HSE gives the (100) surface of KAuBr3 (space group C2/m) (16.2 Å film) an IP of 6.16 eV.

HSEsol+SOC gives the (010) surface of Cs2PdTe2 (space group Immm) (16.4 Å film) an IP of 4.08 eV.

r²SCAN+D4 gives the (010) surface plane of Ba$_{2}$SiO$_{2}$S$_{2}$ (space group P2$_{1}$/m) (6.1 Å thin film) an IP of 5.42 eV.

HSE predicts that the (001) surface plane of germanium dioxide (space group C2/m) (6.0 Å thin film) has an IP of 9.61 eV.